Computed values

At the MGGAC level, trigonal cesium yttrium mercury bromide CsYHgBr6 [P312] (remark: doubtful) shows a reciprocal of the direction-averaged inverse hole effective mass of 5.201 m_e.
At the PBEsol level, Sr2PbGeO4 [Pmm2] (remark: doubtful) shows a reciprocal of the direction-averaged inverse hole effective mass of 2.333 m_e.
According to r2SCAN+rVV10, Ba5Sb3P [Cmc21] has a reciprocal of the direction-averaged inverse hole effective mass of 0.541 m_e and a mixing enthalpy with respect to Cmce Ba5P4 and Cmce Ba5Sb4 of 39.79 meV/atom.
According to PBEsol, orthorhombic cesium potassium sodium carbide CsKNa2C4 [Pmm2] (remark: doubtful) has a reciprocal of the direction-averaged inverse hole effective mass of 1.622 m_e.
According to PBEsol, tetragonal Mg2Cs2AsSb [P4mm] has a reciprocal of the direction-averaged inverse hole effective mass of 0.542 m_e, a Voigt–Reuss–Hill shear modulus of 14.27 GPa, a Hill Young's modulus EH of 34.61 GPa, a C11 of 51.93 GPa and a C12 of 6.50 GPa.
According to PBEsol, tetragonal barium strontium telluride Ba4SrTe5 [I4/mmm] has a reciprocal of the direction-averaged inverse hole effective mass of 0.361 m_e, a Voigt–Reuss–Hill shear modulus of 18.37 GPa, a Hill Young's modulus EH of 46.42 GPa, a C11 of 55.91 GPa and a C12 of 32.76 GPa.
According to MGGAC, rhombohedral AcCsTeSe [R3m] (remark: doubtful) has a reciprocal of the direction-averaged inverse hole effective mass of 0.921 m_e.
At the rVV10 level, rhombohedral InBiSb2S6 [R3m] shows a reciprocal of the direction-averaged inverse hole effective mass of 0.827 m_e.
At the PBEsol level, CuGa3P2Se2 [P-4m2] shows a reciprocal of the direction-averaged inverse hole effective mass of 0.192 m_e, a Voigt–Reuss–Hill shear modulus of 39.34 GPa, a Hill Young's modulus EH of 100.9 GPa, a C11 of 138.5 GPa and a C12 of 33.74 GPa.
At the MS-B86bl level, InAl2P2Bi [Cm] (remark: doubtful) shows a reciprocal of the direction-averaged inverse hole effective mass of 0.342 m_e.
According to r2SCAN, tetragonal scandium gallium aluminum nitride Sc2GaAlN4 [P4/mmm] has a reciprocal of the direction-averaged inverse hole effective mass of 0.306 m_e.
According to rev-vdW-DF2, rhombohedral sodium silver antimonide Na3Ag3Sb2 [R-3m] (remark: doubtful: the gap is so narrow that the bands may be inverted) has a reciprocal of the direction-averaged inverse hole effective mass of 0.240 m_e.
At the rev-vdW-DF2 level, orthorhombic MgGeAs2 [Pna2_1] shows a reciprocal of the direction-averaged inverse hole effective mass of 0.176 m_e.
At the r2SCAN level, tetragonal potassium indium iodide K3In2I5 [I4/mmm] shows a reciprocal of the direction-averaged inverse hole effective mass of 0.414 m_e.
According to optPBE-vdW, monoclinic InTlCaBr3Cl [Cm] (remark: doubtful) has a reciprocal of the direction-averaged inverse hole effective mass of 1.678 m_e.
At the LDA level, orthorhombic gallium tantalum oxide GaTaO4 [Cmmm] shows a reciprocal of the direction-averaged inverse hole effective mass of 1.707 m_e, a Voigt–Reuss–Hill shear modulus of 105.7 GPa, a Hill Young's modulus EH of 274.6 GPa, a VRH Poisson's ratio of 0.299 and a polycrystalline longitudinal elastic wave velocity vl of 6.721 km s⁻¹.
According to LDA, tetragonal K2Fr2OI2 [I4/mmm] has a reciprocal of the direction-averaged inverse hole effective mass of 1.701 m_e.
At the PBEsol+D3(BJ) level, trigonal GaBaPO [P3m1] (remark: doubtful) shows a reciprocal of the direction-averaged inverse hole effective mass of 0.242 m_e.
According to WC, monoclinic sodium magnesium zirconium selenide Na2MgZrSe4 [P2/m] has a reciprocal of the direction-averaged inverse hole effective mass of 0.407 m_e.
According to PBEsol, tetragonal rubidium sodium selenide RbNaSe [P4/nmm] has a reciprocal of the direction-averaged inverse hole effective mass of 1.119 m_e, a Voigt–Reuss–Hill shear modulus of 11.21 GPa, a Hill Young's modulus EH of 28.57 GPa, a C11 of 39.55 GPa and a C12 of 6.96 GPa.
At the WC level, SrMg2SbBi [P3m1] shows a reciprocal of the direction-averaged inverse hole effective mass of 0.160 m_e.
According to HSE06, rhombohedral sodium lead mercury chloride Na2PbHgCl6 [R3] has a reciprocal of the direction-averaged inverse hole effective mass of 1.276 m_e.
At the r2SCAN level, SrPb4Se5 [Immm] shows a reciprocal of the direction-averaged inverse hole effective mass of 0.215 m_e.
At the AM05 level, orthorhombic CdZnLi2Rb2Se4 [C222] shows a reciprocal of the direction-averaged inverse hole effective mass of 0.676 m_e.